DFT results

Q: What does r²SCAN+D3(BJ) give for C₁₂H₁₁Cl₃CoN₆ (space group No. 2)?
A: The softest optical mode frequency at q = 0 (negative if unstable) is 22.05 cm-1.